First-principles data

Within transition-state theory on CCSD(T)//PBE0-D3(BJ), the gas-phase reaction InH2(CF3) → InH + CHF3 (remark: not checked against measurements) is found to have a log10 of the high-pressure rate constant in s⁻¹ (400 °C) of -2.6.
Within transition-state theory on ωB97M-V//PBE0-D3(BJ), the gas-phase reaction GaH2(SiH3) → GaH + SiH4 (remark: not checked against measurements) is found to have a log10 of the high-pressure rate constant in s⁻¹ (300 °C) of -1.5 and a log10 of the high-pressure rate constant in s⁻¹ (400 °C) of 0.6.